With DFT-r2SCAN, we obtain for K_W in a-W₄N (average over sites) (remark: a learned potential made the glass) a Bader effective charge of K, positive for electron loss of 0.47 e, a Bader volume of K of 12.9 Å³, a magnetic moment of the potassium atom, m(K) of 0 Bohr magnetons and a separation of the potassium atom from its closest neighbor of 2.47 Å.

Calculations on potassium diffusion via vacancies in Ag (space group Fm-3m, no. 225) (substituting for Ag, as a complex with a vacant Ag site) with DFT-r2SCAN yield a net atomic charge of K from Bader analysis, lowest-energy state of 0.69 e, a magnetic moment of K in the lowest-energy state of 0 Bohr magnetons, a relaxation volume in the lowest-energy state of 10.2 Å³ and a shortest K–Ag interatomic distance in the most stable configuration of 2.90 Å.

With DFT-r2SCAN, we obtain for an extra K atom in amorphous Ta50Si20N30 (relaxed from the largest voids, mean over sites) (remark: a learned potential made the glass) a Bader effective charge of K at the easiest hop's saddle, positive for electron loss of 0.60 e, a Bader volume of K at the saddle point of the lowest-barrier hop of 14.6 Å³, a magnetic moment of K at the saddle point of the lowest-barrier hop of 0 Bohr magnetons and a distance between K and the closest neighboring atom at the saddle point of the lowest-barrier jump of 2.55 Å.

With DFT-r2SCAN, we obtain for K migration by the vacancy mechanism in Ti3SiC2 (space group P63/mmc) (on Si's site, paired with a vacancy of Si) a Bader charge on K at the saddle point of 0.45 e, a magnetic moment of K at the transition state of 0.04 Bohr magnetons, a defect relaxation volume in the saddle-point configuration of 14.3 Å³, a d_min(K-Ti) at the TS of 2.77 Å, a d_min(K-Si) at the TS of 3.05 Å and a d_min(K-C) at the TS of 3.51 Å.

With DFT-r2SCAN, we obtain for K on Ta's site in Ta2C (space group P-3m1) a QTAIM atomic charge q(K) of 0.49 e, a K site moment, m(K) of 0 Bohr magnetons, a defect relaxation volume of 7.3 Å³, a shortest potassium-carbon distance of 2.53 Å and a shortest potassium-tantalum distance of 2.84 Å.

With DFT-r2SCAN, we obtain for K migration by the vacancy mechanism in NiSi2 (space group Fm-3m) (on Si's site, paired with a vacancy of Si) a net atomic charge of K from Bader analysis, lowest-energy state of 0.62 e, a magnetic moment of K in the lowest-energy state of 0 Bohr magnetons, a relaxation volume in the lowest-energy state of 3.7 Å³, a shortest K–Ni interatomic distance in the most stable configuration of 2.41 Å and a shortest K–Si interatomic distance in the most stable configuration of 3.04 Å.